First-principles data

With RPBE//rev-vdW-DF2, we obtain for bond cleavage in HCOOH* to yield COOH* and H* on Ir(211) with an acetylacetonate adlayer of 1.6 ligands nm⁻² (1.82 nm² cell, acac: acetylacetonate) (remark: the layer rearranges into a lower form than its reference; the layer has a lower arrangement that the search missed; counts from the reactant's rearranged layer; the top may be too high, as its layer is in a higher form than the reactant's; the search may have missed a lower arrangement of the layer) an activation energy (Ea) relative to the adsorbed reactant state of 0.28 eV.
With r2SCAN+rVV10//rev-vdW-DF2, we obtain for the reaction (CH3)3CNH2* → CH3C(CH2)(CH3)NH2* + H* on Ru(0001) precovered with 1.3 cod per nm² (1.59 nm² cell, cod: 1,5-cyclooctadiene) (remark: the same calculation in rev-vdW-DF2 missed its lab check on clean surfaces' barriers) an activation energy (Ea) relative to the adsorbed reactant state of 0.72 eV.
Calculations on HCN(ads) → CN(ads) + H(ads) on the Rh(100) surface with optB88-vdW//rev-vdW-DF2 (remark: the same calculation in rev-vdW-DF2 missed its lab check) yield an activation energy (Ea) relative to the adsorbed reactant state of 0.67 eV and a transition-state energy relative to the gas-phase reactant of -1.40 eV.
Calculations on MoO2I2* dissociation to MoO2I* + I* on CH3/Mo(110) with 7.1 CH3 species/nm² (supercell area of 1.12 nm²) with rev-vdW-DF2 (remark: this method missed its lab check on clean surfaces' barriers; the barrier may be too high, as the path starts above the reactants' lowest state; the saddle has no imaginary mode on a rigid slab; DFT didn't follow the whole path) yield an activation energy (Ea) relative to the adsorbed reactant state of 0.88 eV, a transition-state energy relative to the gas-phase reactant of -2.44 eV and a transition-state destabilisation relative to the clean surface, both energies referenced to the gas (positive = less stable) of 3.49 eV.
Calculations on the reaction acac* → CH3C(CH)O* + CH3CO* on Al/Ru-terminated RuAl(110) (acac: acetylacetonate) with rev-vdW-DF2 (remark: this method missed its lab check) yield an activation energy (Ea) relative to the adsorbed reactant state of 0.74 eV.
Calculations on CH2NH(a) → CH2(a) + NH(a) at the Al-terminated Ni2Al3(10-11) surface with r2SCAN+rVV10//rev-vdW-DF2 (remark: the same calculation in rev-vdW-DF2 missed its lab check) yield an activation energy (Ea) relative to the adsorbed reactant state of 1.45 eV and a transition-state energy relative to the gas-phase reactant of -1.35 eV.
With optB88-vdW//rev-vdW-DF2, we obtain for the reaction SiI3N(C(CH3)(NCH3))(CH3)* → SiI2N(C(CH3)(NCH3))(CH3)* + I* on Ni/Si-terminated NiSi(010) (axes b < a < c) (remark: the same calculation in rev-vdW-DF2 missed its lab check; a lower, chelated state may have been missed) an activation energy (Ea) relative to the adsorbed reactant state of 0.22 eV.
Calculations on the AlH2–I bond-breaking step AlH2I* → AlH2* + I* on Al-terminated D023-ZrAl3(110) with optB88-vdW//rev-vdW-DF2 (remark: the same calculation in rev-vdW-DF2 missed its lab check) yield an activation energy (Ea) relative to the adsorbed reactant state of 0.15 eV and a transition-state energy relative to the gas-phase reactant of -2.11 eV.
With rev-vdW-DF2, we obtain for the reaction Mo(C6H6)2* → Mo(cyclo[CCHCHCHCHCH])(C6H6)* + H* on Si-terminated tetragonal MoSi2(112) precovered with 6.1 Cl per nm² (supercell area of 1.65 nm²) (remark: this method missed its lab check on clean surfaces' barriers; the surface itself rearranges; includes a transfer of charge that depends on the cell, and is probably overstated; the layer rearranges into a higher form than its reference, and a lower one may exist; the search may have missed a lower arrangement of the layer; may include a further rebuilding of the surface; only an estimate, as no saddle converged) an activation energy (Ea) relative to the adsorbed reactant state of 1.35 eV.
With RPBE//rev-vdW-DF2, we obtain for Al–ligand bond cleavage in adsorbed Al(CH3CH(CH2)CH3)3Cl yielding surface-bound Al(CH3CH(CH2)CH3)2Cl and CH3CH(CH2)CH3 fragments on Al-terminated NiAl(100) an activation energy (Ea) relative to the adsorbed reactant state of 0.15 eV.
With RPBE//rev-vdW-DF2, we obtain for I transfer from adsorbed SiI2OCH(CH3)2 to the Si/Ti-terminated C54-TiSi2(131) surface (unit cell with a < b < c) to give SiIOCH(CH3)2* and I* an activation energy (Ea) relative to the adsorbed reactant state of 0.01 eV.
Calculations on the reaction Al(N(CH3)2)(dmap)* → Al(N(CH3)2)* + dmap* on Al/Cu-terminated θ-CuAl2(101) (dmap: 1-dimethylamino-2-propoxide) with r2SCAN+rVV10//rev-vdW-DF2 (remark: the same calculation in rev-vdW-DF2 missed its lab check; DFT didn't follow the whole path) yield an activation energy (Ea) relative to the adsorbed reactant state of 1.66 eV.
With r2SCAN+rVV10//rev-vdW-DF2, we obtain for the reaction Al(Me-amd)(C2H5)* → Al(Me-amd)* + C2H5* on Al/Cu-terminated η2-CuAl(001) (axes b < c < a) (Me-amd: N,N'-dimethylacetamidinate) (remark: the same calculation in rev-vdW-DF2 missed its lab check; a much lower path may exist) an activation energy (Ea) relative to the adsorbed reactant state of 1.69 eV.
Calculations on the reaction W((CH3)3CN)2(N(CH3)2)2* → W((CH3)3CN)(N(CH3)2)2* + (CH3)3CN* on Si-terminated tetragonal WSi2(112) with r2SCAN+rVV10//rev-vdW-DF2 (remark: the same calculation in rev-vdW-DF2 missed its lab check) yield an activation energy (Ea) relative to the adsorbed reactant state of 2.29 eV and a transition-state energy relative to the gas-phase reactant of -1.32 eV.
With rev-vdW-DF2, we obtain for the reaction SiH2F2* → SiHF2* + H* on Si-terminated ZrSi2(021) (axes c < a < b) (remark: this method missed its lab check; DFT didn't follow the whole path) an activation energy (Ea) relative to the adsorbed reactant state of 0.23 eV and a transition-state energy relative to the gas-phase reactant of -0.11 eV.
Calculations on the reaction Al(CH3CH(CH2)CH3)3* → Al(CH3CH(CH2)CH3)2* + CH3CH(CH2)CH3* on Al/Sc-terminated Al3Sc(111) precovered with 2.5 (Cp) per nm² (supercell area of 2.03 nm²) with r2SCAN+rVV10//rev-vdW-DF2 (remark: the same calculation in rev-vdW-DF2 missed its lab check on clean surfaces' barriers; the surface itself rearranges) yield an activation energy (Ea) relative to the adsorbed reactant state of 0.87 eV.